First-principles data

At the rev-vdW-DF2//r2SCAN+rVV10 level, the etch step (*O)3Si(OCH3) + HF(g) + H2O(g) → (*O)2SiF(OCH3) + *OH + H2O(g) (HF breaking the Si-O back bond, with H2O as the proton's relay) on α-cristobalite SiO2(101) at a single-silanol coverage of 4.9 groups/nm² (1.63 nm² supercell) (remark: r2SCAN+rVV10 missed its lab check on barriers) shows an E_TS (relative to separated reactants) of -0.15 eV.
At the rev-vdW-DF2 on r2SCAN+rVV10 geometries level, the reaction Al-O + CH3OH → Al-OCH3 + H-O of one molecule with one Al-O bond in amorphous phase of LaAlO3 (at one 1.78 Å bond picked for a low transition state and for a low product, with the attacked Al bonded to 4 O, and the leaving O to 3 Al and 1 La at angles of 91°, 92° and 175° to the bond) (remark: barely checked against measurements; a learned potential made the glass; other bonds change too; probably about 0.2 eV too low, to judge by coupled cluster on molecules; the search is unsure in glasses with a metal; the attacked bond doesn't fully break) shows a transition-state energy relative to the gas-phase molecule and pristine glass of 0.71 eV and an activation barrier ΔE‡ referenced to the molecule's most stable precursor state at the bond of 0.42 eV.
According to rev-vdW-DF2 on r2SCAN+rVV10 geometries, the reaction Si-O + H2O → Si-OH + H-O of one molecule with one Si-O bond in amorphous phase of TiSi2O6 (one typical site, d(Si–O) = 1.61 Å, ∠Si–O–Ti = 139°, attacked Si coordination 4 O, leaving O coordination 1 Si + 1 Ti) (remark: barely checked against measurements; a learned potential made the glass; other bonds change too; probably about 0.2 eV too low, to judge by coupled cluster on molecules; the search is unsure in glasses with a metal; the attacked bond doesn't fully break; a higher saddle may lie on the way; counted from a lower form of the glass) has a transition-state energy relative to the gas-phase molecule and pristine glass of 0.80 eV.
According to rev-vdW-DF2 on r2SCAN+rVV10 geometries, the reaction Si-O + NH3 → Si-NH2 + H-O of one molecule with one Si-O bond in amorphous phase of ZrSiO4 (average of 3 typical bonds) (remark: barely checked against measurements; a learned potential made the glass; probably about 0.2 eV too low, to judge by coupled cluster on molecules; the search is unsure in glasses with a metal; at some sites a higher saddle may lie on the way) has a transition-state energy relative to the gas-phase molecule and pristine glass of 2.07 eV.
According to r2SCAN+rVV10, the reaction Sr-O + H2 → Sr-H + H-O of one molecule with one Sr-O bond in amorphous phase of SrTiO3 (one Sr–O bond (2.54 Å, chosen for a low saddle-point energy), Sr under attack 7-fold coordinated by O, leaving O shared by 1 Ti and 3 Sr at 100°, 104° and 146° to the bond) (remark: barely checked against measurements; a learned potential made the glass; other bonds change too; probably about 0.2 eV too low, to judge by coupled cluster on molecules; the search is unsure in glasses with a metal; reducing the cations instead may be far more favourable; the attacked bond doesn't fully break) has a transition-state energy relative to the gas-phase molecule and pristine glass of 0.27 eV.
According to rev-vdW-DF2 on r2SCAN+rVV10 geometries, the reaction Ga-O + NH3 → Ga-NH2 + H-O of one molecule with one Ga-O bond in amorphous phase of Ga2O3 (single typical site: bond length 1.88 Å, Ga under attack with 4 O neighbors, departing O with 3 Ga neighbors and angles to the bond of 123° and 136°) (remark: barely checked against measurements; a learned potential made the glass; other bonds change too; probably about 0.2 eV too low, to judge by coupled cluster on molecules; the search is unsure in glasses with a metal; the attacked bond doesn't fully break) has a transition-state energy relative to the gas-phase molecule and pristine glass of 2.14 eV.
At the r2SCAN+rVV10 level, the reaction Nb-O + CH3OH → Nb-OCH3 + H-O of one molecule with one Nb-O bond in amorphous phase of Nb2O5 (single typical site: bond length 2.05 Å, Nb under attack with 7 O neighbors, departing O with 2 Nb neighbors and a bond angle of 110°) (remark: barely checked against measurements; a learned potential made the glass; other bonds change too; probably about 0.2 eV too low, to judge by coupled cluster on molecules; the search is unsure in glasses with a metal; the attacked bond doesn't fully break) shows a transition-state energy relative to the gas-phase molecule and pristine glass of 0.73 eV.
At the PBE0-D3(BJ) on r2SCAN+rVV10 geometries level, the reaction Si-O + CH3OH → Si-OCH3 + H-O of one molecule with one Si-O bond in methyl-terminated OSG (SiCOH) with Me/Si = 1.0 (Si22C22O33H66 cell) (attack at the Si of one SiO3C1 unit, 1.63 Å bond taken as typical, leaving O shared by 2 Si with a bridging angle of 148°) (remark: barely checked against measurements; the glass is a bond-switching model; probably about 0.2 eV too low, to judge by coupled cluster on molecules) shows a transition-state energy relative to the gas-phase molecule and pristine glass of 1.56 eV and an activation barrier ΔE‡ referenced to the molecule's most stable precursor state at the bond of 1.84 eV.
According to PBE0-D3(BJ) on r2SCAN+rVV10 geometries, the reaction Si-O + HBr → Si-Br + H-O of one molecule with one Si-O bond in amorphous SiO2 with one OH group to six Si (modelled as Si36O75H6) (at one 1.61 Å bond picked as typical, with the attacked Si bonded to 4 O, and the leaving O to 2 Si at an angle of 170° to the bond) (remark: barely checked against measurements; the glass is a bond-switching model; probably about 0.2 eV too low, to judge by coupled cluster on molecules; the attacked bond doesn't fully break; a higher saddle may lie on the way) has a transition-state energy relative to the gas-phase molecule and pristine glass of 1.86 eV and an activation barrier ΔE‡ referenced to the molecule's most stable precursor state at the bond of 2.09 eV.
According to r2SCAN on r2SCAN+rVV10 geometries, the reaction Al-O + NH3 → Al-NH2 + H-O of one molecule with one Al-O bond in amorphous phase of Al2SiO5 (lowest located in a site search for this bond type) (remark: barely checked against measurements; a learned potential made the glass; probably about 0.2 eV too low, to judge by coupled cluster on molecules; the search is unsure in glasses with a metal; the attacked bond doesn't fully break) has a transition-state energy relative to the gas-phase molecule and pristine glass of -0.12 eV.
According to rev-vdW-DF2//r2SCAN+rVV10, the etch step (*N)3SiF + HF(g) + NH3(g) → (*N)2SiF2 + *NH + NH3(g) (HF breaking the Si-N back bond, with NH3 as the proton's relay) on a-Si3N4 with 4.3 NH2/nm² and 4.3 NH/nm² (reacting Si: initial d(Si-F) = 1.60 Å, d(Si-N) = 1.73, 1.76, 1.78 Å, 1.73 Å bond broken, 1.16 nm² supercell) (remark: r2SCAN+rVV10 missed its lab check on barriers; a higher saddle may lie on the way; its edge-sharing tetrahedra may be unusually reactive; one patch of a glass that a learned potential made; one site of one small amorphous model; other bonds change too; the surface is metastable, as it has a lower form) has an E_TS (relative to separated reactants) of -0.19 eV.
According to rev-vdW-DF2 on r2SCAN+rVV10 geometries, the reaction Si-C + CH3OH → Si-OCH3 + H-C of one molecule with one Si-C bond in a-SiC:H with 42 at.% H (modeled as Si40C44H60) (scission of one typical 1.86 Å bond, first shell of attacked Si: 1 H + 3 C, of departing C: 4 Si, Si–C–Si angles involving this bond 95°, 104° and 109°) (remark: barely checked against measurements; the glass is a bond-switching model; probably about 0.2 eV too low, to judge by coupled cluster on molecules) has a transition-state energy relative to the gas-phase molecule and pristine glass of 2.83 eV and an activation barrier ΔE‡ referenced to the molecule's most stable precursor state at the bond of 2.22 eV.